Simulation summary

We ran r²SCAN on YPtGa<sub>2</sub> (Cmcm) and found that its average Y Bader charge is 1.72 e, its average Pt Bader charge is -1.68 e and its average Ga Bader charge is -0.02 e.

We ran r²SCAN on LuCo6Ge6 (P6/mmm) and found that its unscreened free-carrier plasma energy ħω_p is 2.33 eV, its lowest plasmon energy ħω_pl is 19.07 eV, its opaque-surface solar absorptance α<sub>sol</sub> is 47 %, its fraction of daylight transmitted by a 10-nm-thick film is 27 % and its average interband contribution to Im(ε) in the 800–2500 nm range is 42.